Calculated properties

Task: estimate the r2SCAN result for a single Ir atom inserted into the a-Si:H network at 10 at.% H (charge 0, mean over cells' lowest sites) (remark: this method missed its lab check; a learned potential made the glass; an electronic state is unsure).
Answer: distance from Ir to its nearest atom 2.29 Å